Simulation summary

Task: estimate the result of a mean-field microkinetic model on optB88-vdW//rev-vdW-DF2 (worse than guessing on published processes) for MoSi2 grown by thermal ALD on Si-terminated tetragonal MoSi2(112) with sequential doses of Mo((CH3)3CN)2(N(CH3)2)2 and then SiH4 (doses: 10 Pa for 2 s then 100 Pa for 10 s, with 5 s purges) (remark: this model missed its lab check; growth from the precursor alone may be false; the model has no sink for the precursor's carbon, so any that stays limits growth; saturation is unsure, as dense layers rebuild the surface; no growth of MoSi2, with solid Si3N4 favoured; that may be false, as this functional puts deposition too far uphill).
Answer: net GPC (Mo, 100 °C) 0.00 atoms/nm² and net GPC (Si, 100 °C) 0.0057 atoms/nm²